Simulation summary

| crystal | symmetry | case | theory | avg. screening shift (Rh 3d5/2) [eV] |
|---|---|---|---|---|
| LaRhP | I4₁md | element: Rh | r²SCAN | 0.32 |
| RhCd | Pm3̄m | element: Rh | r²SCAN | 0.15 |
| KRh₂P₂ | I4/mmm | element: Rh | r²SCAN | 0.38 |
| RhSi₂P₂ | P2₁/c | element: Rh | r²SCAN | 0.66 |
| LaRh₂P₂ | P4/nmm | element: Rh | r²SCAN | 0.24 |
| BaRh₂P₂ | I4/mmm | element: Rh | r²SCAN | 0.13 |